Simulation summary

| crystal | symmetry | system | functional | result |
|---|---|---|---|---|
| Ta2NbAsP2 | Amm2, no. 38 | -1% [001] uniaxial strain | DFT (r2SCAN) | density of states N(E) averaged over approximately EF ± 0.2 eV 0.158 states/eV per atom; total energy per atom referenced to zero strain 1.177 meV per atom; applied uniaxial stress (σ > 0 for tension) -2.235 GPa |
| 3R-niobium diselenide | - | - | rVV10 | density of states N(E) averaged over approximately EF ± 0.2 eV 0.995 states/eV per atom; Fermi-surface average of vF 2.235 10⁵ m/s |